Simulation summary

LaSb4Sc4Y3 (I4mm, #107) by rSCAN (remark: doubtful: it includes the strain energy of another functional's geometry) => energy of mixing from YScSb and LaScSb in the P4/nmm structure 14.58 meV/atom